[r2SCAN] monoclinic HfO2 [P21/c], Ba on Hf's site next to Si on Hf's site, charge -2: q_Bader(O) for one atom 1.1 Å from the defect center = -1.51 e, q_Bader(O) for one atom 1.9 Å from the defect center = -1.42 e, q_Bader(O) for one atom 2.2 Å from the defect center = -1.48 e, q_Bader(O) for one atom 2.7 Å from the defect center = -1.34 e, q_Bader(Hf) for one atom 2.9 Å from the defect center = 2.63 e, Bader charge of one O atom 3.2 Å from the defect center (lower value of the 2 types at that distance) = -1.46 e